{"compound": "tetragonal BaCu2O2", "space_group": "I41/amd, tetragonal", "system": "Cl_O defect, in the growth limit that most favours this defect", "method": "r2SCAN with HSE06 band edges", "formation energy with Fermi level in mid gap [eV]": 2.71}